Computed values

scalar-relativistic r²SCAN run on neutral C atom interacting with a neutral Fe atom in vacuum, lowest of the calculated electronic states finished: energy spacing of the two most stable electronic configurations identified at an interatomic distance of 0.1 Å = 0.42 eV, energy spacing of the two most stable electronic configurations identified at an interatomic distance of 0.125 Å = 0.48 eV, energy spacing of the two most stable electronic configurations identified at an interatomic distance of 0.15 Å = 0.41 eV, energy spacing of the two most stable electronic configurations identified at an interatomic distance of 0.2 Å = 0.07 eV, energy spacing of the two most stable electronic configurations identified at an interatomic distance of 0.25 Å = 0.20 eV, energy spacing of the two most stable electronic configurations identified at an interatomic distance of 0.3 Å = 0.23 eV